First-principles data

compound; method; remark; result
amorphous Ge48Se39Te13; r2SCAN+rVV10; a learned potential made the glass; "dens. 4.922 g/cm3; tensile modulus 27.8 GPa; average coordination number Z 2.97; mean nearest-neighbour bond distance 2.538 Å; energy of formation ΔE_f -0.0776 eV per atom"
amorphous Si0.5Zr0.3Hf0.2Ox; r2SCAN+rVV10; a learned potential made the glass; "dens. 4.327 g/cm3; tensile modulus 80.8 GPa; mean cationic coordination number ⟨CN⟩ 4.93; mean nearest-neighbour bond distance 1.904 Å; energy of formation ΔE_f -3.27 eV per atom"